[SevenNet-l3i5 (machine-learned potential)] rhombohedral Sr2LaTaO6 (#148): modulus of rigidity (Hill average) = 46.37 GPa, E_Hill = 122.7 GPa, elastic stiffness constant C11 = 205.4 GPa, elastic stiffness constant C12 = 97.38 GPa, elastic stiffness constant C13 = 68.13 GPa, elastic stiffness constant C33 = 172.1 GPa
[DFT-PBEsol] trigonal Ti3Nb3Al2C4 (#164), +2% biaxial strain in the (0001) plane: electronic DOS in a window of about ±0.4 eV centered on the Fermi energy = 0.330 states/eV per atom, strain energy = 12.83 meV/atom, mean in-plane stress σ∥ (positive = tensile) = 7.915 GPa
[DFT-HSE06] trigonal Hf3S4Se2 (#164), -1% biaxial strain in the (0001) plane (remark: doubtful: the step to a band edge, which was taken from another method's bands, may not hold here): calculated bandgap energy = 0.58 eV
[PET-OMAD-S (machine-learned potential)] LiZrPt2 (Fm-3m), at 6 GPa (remark: without LO-TO splitting): highest-frequency Γ mode without LO–TO splitting = 398 cm-1
[PET-OMat-S (machine-learned potential)] rock-salt ZrO: elastic stiffness constant C11 = 420.2 GPa, elastic stiffness constant C12 = 81.99 GPa, elastic stiffness constant C44 = -38.62 GPa
[MEAM (force field)] Fe5Co3 (Cmmm), -1.5% biaxial strain in the (001) plane: strain energy = 5.969 meV/atom, mean in-plane stress σ∥ (positive = tensile) = -5.730 GPa
[HSE06@PBE] trigonal W2Mo2S3Se5 (#156), -3% biaxial strain in the (0001) plane: calculated bandgap energy = 1.12 eV
[DFT-PBE] zinc-blende InAs: a = 6.173 Å, density = 5.357 g/cm3, mean distance to the closest neighbouring atom = 2.673 Å, shortest As–neighbor distance in the first coordination shell = 2.673 Å, longest As–X distance (X = first-shell neighbor) = 2.673 Å [experiment: a = 6.06 Å (cubic), density = 5.66 g/cm³ (given as specific gravity)]
[MEAM (force field)] rhombohedral MgAl (#166), -1% uniaxial strain along [1-100]: frequency of the lowest Γ-point optical mode (negative values denote imaginary frequencies) = 159.0 cm-1
[DFT-PBE] BaSrF4 (P4/mmm): calculated bandgap energy = 6.45 eV
[DFT-PBE] rhombohedral FePd (#166): a = 2.716 Å, cell parameter along the c axis = 13.07 Å, density = 9.684 g/cm3, mean distance to the closest neighbouring atom = 2.684 Å
[SevenNet-0+D3(BJ) (machine-learned potential)] Hg2ClI (I4mm), +2% uniaxial strain along [110]: strain energy = 0.931 meV/atom, uniaxial stress (+ tensile, − compressive) = 0.457 GPa